DFT results

crystal; system; method; remark; W 4f7/2 XPS peak position on a Fermi-referenced binding-energy scale calibrated with one measured line [eV]; W 4f7/2 binding energy shift relative to the substrate peak [eV]
W(110) (clean surface); "surface W atom (bonded to H and 10 W; level with the adsorbate-free surface's top heavy atom; one of 2 alike) beside reacted PhSH (split into C6H5S (on W) and H (on W)), coverage 0.88 per nm²"; PBEsol ΔSCF on r²SCAN+rVV10 geometries; "its lab check passed, but had no case like this; other products may be lower"; 31.17; -0.22